Task: estimate the learned potential, on a structure that it relaxed and DFT didn't result for the (1 1 2) surface of DyPd5Ge (space group P4/mmm, no. 123) (slab: large).
Answer: E_ads(H) from an ML potential on its own relaxed geometry without DFT relaxation -0.85 eV, CO adsorption energy from a machine learning potential (structure relaxed with that potential, not DFT) -1.55 eV and adsorption energy difference (H minus CO) from a machine-learning interatomic potential at its own optimized geometry without DFT reoptimization 0.70 eV

Q: What does learned potential, on a structure that it relaxed and DFT didn't give for the (1 0 1) surface of ZrTi2Ga4 (space group I4/mmm, no. 139)?
A: The E_ads(H) from an ML potential on its own relaxed geometry without DFT relaxation is -0.46 eV, the E_ads(N) from an ML potential on its own relaxed geometry without DFT relaxation is -1.16 eV and the hydrogen adsorption energy minus nitrogen adsorption energy from a machine-learning force field (MLFF), on an MLFF-optimised structure not optimised by DFT is 0.70 eV.

Task: estimate the learned potential, on a structure that it relaxed and DFT didn't result for the (1 1 1) surface of Na3Pd20P6 (space group Fm-3m, no. 225).
Answer: E_ads(H) from an ML potential on its own relaxed geometry without DFT relaxation -0.55 eV, E_ads(S) from an ML potential on its own relaxed geometry without DFT relaxation -1.788 eV and hydrogen adsorption energy minus sulfur adsorption energy from a machine-learning force field (MLFF), on an MLFF-optimised structure not optimised by DFT 1.24 eV

Task: estimate the learned potential, on a structure that it relaxed and DFT didn't result for the (110) surface of BaIrO2 (space group Cmcm) (slab: large).
Answer: E_ads(H) from an ML potential on its own relaxed geometry without DFT relaxation -0.009 eV, CO adsorption energy from a machine learning potential (structure relaxed with that potential, not DFT) -1.41 eV and adsorption energy difference (H minus CO) from a machine-learning interatomic potential at its own optimized geometry without DFT reoptimization 1.40 eV

Task: estimate the learned potential, on a structure that it relaxed and DFT didn't result for the (110) surface of NiTa2O6 (space group P42/mnm) (slab: large).
Answer: E_ads(H) from an ML potential on its own relaxed geometry without DFT relaxation -1.05 eV

Task: estimate the learned potential, on a structure that it relaxed and DFT didn't result for the (001) surface of NdIr2Al2 (space group P4/nmm).
Answer: E_ads(H) from an ML potential on its own relaxed geometry without DFT relaxation -0.77 eV

Q: What does learned potential, on a structure that it relaxed and DFT didn't give for the (1 1 0) surface of YPt2Si (space group Pnma, no. 62)?
A: The E_ads(H) from an ML potential on its own relaxed geometry without DFT relaxation is -0.71 eV.

Task: estimate the learned potential, on a structure that it relaxed and DFT didn't result for the (111) surface of Cu6InO8 (space group Fm-3m) (slab: large).
Answer: E_ads(H) from an ML potential on its own relaxed geometry without DFT relaxation -1.86 eV, CH3 adsorption energy from a machine learning potential (structure relaxed with that potential, not DFT) -0.67 eV and adsorption energy difference (H minus CH3) from a machine-learning interatomic potential at its own optimized geometry without DFT reoptimization -1.19 eV

Task: estimate the learned potential, on a structure that it relaxed and DFT didn't result for the (0001) surface of Ta6CN2 (space group P-31m, no. 162).
Answer: E_ads(H) from an ML potential on its own relaxed geometry without DFT relaxation -1.22 eV

Q: What does learned potential, on a structure that it relaxed and DFT didn't give for the (1 0 1) surface of L10 MnPd?
A: The E_ads(H) from an ML potential on its own relaxed geometry without DFT relaxation is -0.31 eV.

Task: estimate the learned potential, on a structure that it relaxed and DFT didn't result for the (10-10) surface of LiOs2O6 (space group P321) (slab: large).
Answer: E_ads(H) from an ML potential on its own relaxed geometry without DFT relaxation -1.01 eV, E_ads(S) from an ML potential on its own relaxed geometry without DFT relaxation 0.18 eV and hydrogen adsorption energy minus sulfur adsorption energy from a machine-learning force field (MLFF), on an MLFF-optimised structure not optimised by DFT -1.19 eV

Q: What does learned potential, on a structure that it relaxed and DFT didn't give for the (0 1 0) surface of In2V2O7 (space group C2/m, no. 12)?
A: The E_ads(H) from an ML potential on its own relaxed geometry without DFT relaxation is -0.64 eV, the CH3 adsorption energy from a machine learning potential (structure relaxed with that potential, not DFT) is 0.21 eV and the adsorption energy difference (H minus CH3) from a machine-learning interatomic potential at its own optimized geometry without DFT reoptimization is -0.85 eV.

Q: What does learned potential, on a structure that it relaxed and DFT didn't give for the (3 0 1) surface of Ta8Ru (space group I4/mmm, no. 139) (slab: large)?
A: The E_ads(H) from an ML potential on its own relaxed geometry without DFT relaxation is -1.07 eV, the E_ads(N) from an ML potential on its own relaxed geometry without DFT relaxation is -3.20 eV and the hydrogen adsorption energy minus nitrogen adsorption energy from a machine-learning force field (MLFF), on an MLFF-optimised structure not optimised by DFT is 2.131 eV.

Task: estimate the learned potential, on a structure that it relaxed and DFT didn't result for the (0001) surface of K2Fe4O7 (space group P-31m, no. 162) (slab: large).
Answer: E_ads(H) from an ML potential on its own relaxed geometry without DFT relaxation -1.51 eV

Q: What does learned potential, on a structure that it relaxed and DFT didn't give for the (1 0 0) surface of In3TeS3 (space group I-43m, no. 217)?
A: The E_ads(H) from an ML potential on its own relaxed geometry without DFT relaxation is 1.18 eV, the OH adsorption energy from a machine learning potential (structure relaxed with that potential, not DFT) is 1.17 eV and the adsorption energy difference (H minus OH) from a machine-learning interatomic potential at its own optimized geometry without DFT reoptimization is 0.01 eV.

Q: What does learned potential, on a structure that it relaxed and DFT didn't give for the (1 1 0) surface of DyNi4Al (space group Cmmm, no. 65)?
A: The E_ads(H) from an ML potential on its own relaxed geometry without DFT relaxation is -0.90 eV.

Q: What does learned potential, on a structure that it relaxed and DFT didn't give for the (1 1 2) surface of CeCo2GeC (space group Cmcm, no. 63) (slab: large)?
A: The E_ads(H) from an ML potential on its own relaxed geometry without DFT relaxation is -0.976 eV.

Q: What does learned potential, on a structure that it relaxed and DFT didn't give for the (3 0 1) surface of Fe4Ni5 (space group I4/mmm, no. 139) (slab: large)?
A: The E_ads(H) from an ML potential on its own relaxed geometry without DFT relaxation is -0.56 eV, the E_ads(S) from an ML potential on its own relaxed geometry without DFT relaxation is -2.02 eV and the hydrogen adsorption energy minus sulfur adsorption energy from a machine-learning force field (MLFF), on an MLFF-optimised structure not optimised by DFT is 1.46 eV.

Task: estimate the learned potential, on a structure that it relaxed and DFT didn't result for the (10-1) surface of Hf2CuAs (space group P21/m).
Answer: E_ads(H) from an ML potential on its own relaxed geometry without DFT relaxation -0.55 eV

Task: estimate the learned potential, on a structure that it relaxed and DFT didn't result for the (0 0 1) surface of K2Pd3Te4 (space group Fmmm, no. 69).
Answer: E_ads(H) from an ML potential on its own relaxed geometry without DFT relaxation 1.31 eV

Q: What does learned potential, on a structure that it relaxed and DFT didn't give for the (01-18) surface of Hf4C3N (space group R-3m, no. 166)?
A: The E_ads(H) from an ML potential on its own relaxed geometry without DFT relaxation is -0.22 eV.

Q: What does learned potential, on a structure that it relaxed and DFT didn't give for the (0001) surface of SrPd6As4 (space group P-6m2)?
A: The E_ads(H) from an ML potential on its own relaxed geometry without DFT relaxation is -0.45 eV, the CO adsorption energy from a machine learning potential (structure relaxed with that potential, not DFT) is -1.04 eV and the adsorption energy difference (H minus CO) from a machine-learning interatomic potential at its own optimized geometry without DFT reoptimization is 0.58 eV.

Q: What does learned potential, on a structure that it relaxed and DFT didn't give for the (121) surface of Zr3Fe4Si4 (space group Immm) (slab: large)?
A: The E_ads(H) from an ML potential on its own relaxed geometry without DFT relaxation is -1.054 eV.

Q: What does learned potential, on a structure that it relaxed and DFT didn't give for the (1 1 2) surface of TbRe2SiC (space group Cmcm, no. 63) (slab: large)?
A: The E_ads(H) from an ML potential on its own relaxed geometry without DFT relaxation is -1.01 eV.